reduced-density amorphous InGaZnO4 (ρ = 5.53 g cm⁻³), O atom (bonded to 1 In and 3 Zn; 2.84 Å from the defect) at an O vacancy (charge 0; the missing O was bonded to 1 In, 1 Ga and 1 Zn; nearest metals Zn at 2.2 Å, In at 2.2 Å, Ga at 2.6 Å, Zn at 3.2 Å and Zn at 3.3 Å) / HSE06 on r2SCAN geometries (remark: such values missed their lab check; a learned potential made the glass; it may ionize in a larger cell) / ¹⁷O quadrupolar coupling constant C_Q 2.95 MHz